First-principles data

Σ3 [1-10] (441)_1/(225)_2 asymmetric tilt boundary in a bcc W bicrystal; r2SCAN (remark: not checked against measurements); work of separation: 5.33 J/m²
reaction Rh(acac)(CO)2* → Rh(CH3C(O)CHC(CH2)O)(CO)2* + H* on Rh(111) precovered with 3.8 NH per nm², 1.57 nm² cell, acac: acetylacetonate; rev-vdW-DF2 (remark: this method missed its lab check on clean surfaces' barriers); activation barrier from the adsorbed reactant: 0.38 eV; energy of the transition state relative to the gas-phase reactant: -2.45 eV; energy of the transition state less that on the clean surface, both relative to the gas: 0.47 eV
12.5 cat% Al-doped t-HfO2 (P42/nmc) with charge-compensating vacancies on 3.12% of the oxygen sites and dopants filling, one after another, neighboring cation layers normal to the polar-phase b axis, Hf28Al4O62 periodic cell, no epitaxial constraint, relaxed lattice; HSE06 on r²SCAN+rVV10 geometries (remark: not checked against measurements); theoretical band gap (counting any defect levels): 5.88 eV
a-Si3N4 surface bearing 4.3 NH2 groups and 4.3 NH groups per nm², reaction [C4H7O]H* + RuO4 → [C4H7O]ORuO2(OH)* at a full inhibitor layer of butanal (bound by butanal → C4H8O*; 0.9 per nm²), supercell area of 1.16 nm²; rev-vdW-DF2//r²SCAN+rVV10 (remark: not checked against measurements; its edge-sharing tetrahedra may be unusually reactive; one patch of a glass that a learned potential made; the slab has a lower form); transition-state energy (relative to the separated reactants): -0.09 eV; activation barrier (from the adsorbed state): 0.53 eV; reaction energy (from the separated reactants to the adsorbed products): -1.70 eV
amorphous SiO2 with a surface OH concentration of 4.1 per nm², reaction O-H* + O-ZnMe* → (O)2Zn* + CH4 (later ligand exchange; following O-H* + ZnMe2 → O-ZnMe* + CH4; the grafted Zn is bonded to one O of the surface), surface supercell of 1.45 nm²; r²SCAN+rVV10 (remark: not checked against measurements; may be largely strain; one patch of a glass that a learned potential made); reaction energy (to the separated products): 0.11 eV; reaction energy (to the adsorbed products, before desorption): -0.08 eV; desorption energy of the gaseous product: 0.19 eV
monoclinic HfO2(001) film on an amorphous SiO2 substrate, O atom (bonded to 1 Si at 1.71 Å and 2 Hf at 2.08 to 2.12 Å; 2.0 Å from the defect's centre; 0.1 Å into the monoclinic HfO2 from the interface) at an O vacancy (charge -1; spin moment 1 μB; 0.2 Å into the monoclinic HfO2 from the interface) in a stack; PBEsol ΔSCF on HSE06 geometries (remark: atoms' shifts narrowly missed their lab check; one small model of the interface); initial-state part of the O 1s shift (relative to the mean line inside the monoclinic HfO2 without the defect): -0.43 eV; final-state (screening) part of the O 1s shift (relative to the mean line inside the monoclinic HfO2 without the defect): 0.31 eV
Σ17 (410)[001] symmetric tilt grain boundary in rutile TiO2; r2SCAN (remark: may depend on the cell's size); shortest O-O distance: 2.42 Å; shortest O-Ti distance: 1.72 Å; shortest Ti-Ti distance: 2.95 Å
Ba1 Pb3 (space group R-3m), at the r2SCAN equilibrium geometry; r²SCAN with spin–orbit coupling + Boltzmann transport with a constant relaxation time (remark: the same calculation in r2SCAN missed its lab check on Hall coefficients for a constant mean free path; so anisotropic that a polycrystal's value can lie far from the mean); ordinary weak-field Hall coefficient at 295 K (negative if electron-like) (field along a): 0.238 ×10⁻¹⁰ m³/C; ordinary weak-field Hall coefficient at 295 K (negative if electron-like) (field along c): -1.28 ×10⁻¹⁰ m³/C; ordinary weak-field Hall coefficient at 295 K (negative if electron-like) (averaged over directions): -0.268 ×10⁻¹⁰ m³/C
gaseous Mo(NtBu)Cl2, name: (tert-butylimido)dichloromolybdenum; PBE0-D3(BJ)//ωB97X-D3(BJ) (remark: the singlet is spin-contaminated, so the true gap is probably about twice this); electronic energy of the singlet relative to the triplet: 0.29 eV
gaseous GaHI, name: hydridoiodogallium; ωB97M-V//ωB97X-D3(BJ); Ga 4p share of the extra electron's orbital in the relaxed anion: 34 %; Ga 4s share of the extra electron's orbital in the relaxed anion: 27 %; H 1s share of the extra electron's orbital in the relaxed anion: 19 %; I 5p share of the extra electron's orbital in the relaxed anion: 18 %; root-mean-square radius of the extra electron's orbital in the relaxed anion: 2.2 Å
a free-standing (110) film of 2 cation layers cut from tetragonal (P42/nmc) Hf0.5Zr0.5O2, indexed on a 3.6 × 3.6 × 5.2 Å cell, Hf and Zr in alternate planes, with 2 H2O taken up on each face per 26 Å² cell; PBEsol on r²SCAN+rVV10 geometries (remark: the same calculation in r2SCAN+rVV10 missed its lab check; the bare film was held to its symmetry); energy change from the bare film (per H2O taken up, negative if favorable): -2.609 eV
MoO2Cl* on Si-terminated Mo5Si3(110); detailed balance with unit sticking on optB88-vdW//rev-vdW-DF2 (remark: the same calculation in rev-vdW-DF2 missed its lab check on binding energies); log10 of the desorption rate constant in s⁻¹ (200 °C): -22.6; log10 of the desorption rate constant in s⁻¹ (300 °C): -15.3; log10 of the desorption rate constant in s⁻¹ (400 °C): -10.2
OH-terminated amorphous HfO2 (6.7 OH nm⁻²), reaction O-H* + HfCl4 → O-HfCl3* + HCl at a full inhibitor layer of butylamine (bound by BuNH2 + OH* → C4H10N* + H2O; 4.2 per nm²), less one molecule per cell,, supercell area of 1.19 nm²; rev-vdW-DF2//r²SCAN+rVV10 (remark: not checked against measurements; an unconfirmed saddle; one patch of a glass that a learned potential made); transition-state energy (relative to the separated reactants): -0.71 eV; activation barrier (from the adsorbed state): 1.00 eV; shift of the transition-state energy by the inhibitor (inhibited less uninhibited surface, each at its best site): 0.61 eV
gas-phase DI channel e⁻ + GeFI2 → 2e⁻ + GeFI⁺ + I; ωB97M-V//ωB97X-D3(BJ) (remark: not checked against measurements); thermochemical threshold energy at 0 K: 9.99 eV
Mg4 P6 Rh7 (space group Im-3m), at the r2SCAN equilibrium geometry; r²SCAN with spin–orbit coupling + Boltzmann transport with a constant relaxation time (remark: the same calculation in r2SCAN missed its lab check on Hall coefficients for a constant mean free path); ordinary weak-field Hall coefficient at 295 K (negative if electron-like): 12.4 ×10⁻¹⁰ m³/C
MeSO3H adsorbed on Ru(0001), with a full layer of H in fcc hollows, undissociated, 0.99 molecules/nm²; r²SCAN+rVV10 (remark: not checked against measurements); adsorption energy (negative if bound): -0.45 eV